DFT results

With HSE06 hybrid DFT, we obtain for B2 CoZr (Pm3̄m) (remark: not the ground state) a theoretical electronic band gap of 0.00 eV.

Calculations on ordered InP₀.₂₅As₀.₂₅Sb₀.₅ (Pmm2) (biaxially strained by +1% in the (001) plane, cell otherwise fixed) with HSE06 hybrid DFT yield a theoretical electronic band gap of 0.26 eV.